Calculated properties

Calculations on the reaction Zr* + 4 F* + 3 CF3COOH(g) → Zr vacancy + ZrF(CF3COO)3(g) + 3 HF(g) at a top Zr atom (originally bonded to 6 F; already out on the surface, 6.4 Å from its lattice site) on fluorinated m-ZrO2(-111) with 18.0 F/nm² (rebuilt surface, 1.33 nm² simulation cell) with RPBE//r²SCAN+rVV10 (remark: r2SCAN+rVV10 missed its lab check on which materials etch; the surface has many rebuilt forms, and lower ones may exist; the surface is metastable, as it has a lower form) yield an overall reaction energy, normalized per atom removed of 2.23 eV.